Q: What does r2SCAN+rVV10 give for Y3AlN2 [P63/mmc]?
A: The shear modulus of elasticity is 75 GPa and the modulus of elasticity is 183 GPa.

Q: What does r2SCAN give for RbPrO2 [R-3m]?
A: The shear modulus of elasticity is 42 GPa and the modulus of elasticity is 106 GPa.

Q: What does r2SCAN+U give for the (102) surface of Mg2MoO4 [P4122]?
A: The γ_surf is 1.54 J/m^2.

Q: What does RPBE give for the (001) surface of ZrCo2Si2 [I4/mmm]?
A: The H adsorption energy (RPBE) is -0.35 eV, the N adsorption energy (RPBE) is -1.35 eV and the DFT-RPBE ΔΔE_ads(H − N) is 0.993 eV.